{"formula": "the reaction CH2COH* → CHCOH* + H* on Rh(111)", "xc": "RPBE//rev-vdW-DF2", "activation barrier from the adsorbed reactant [eV]": 0.32}
{"formula": "reaction Ru(PhEt)(chd)* → Ru(chd)* + PhEt* on Ru(0001) precovered with 5.0 O per nm²", "case": "1.59 nm² cell, PhEt: ethylbenzene, chd: 1,3-cyclohexadiene", "xc": "rev-vdW-DF2", "remark": "this method missed its lab check on clean surfaces' barriers; DFT didn't follow the whole path; the saddle is mainly another motion than the bond's breaking", "activation barrier from the adsorbed reactant [eV]": 1.10}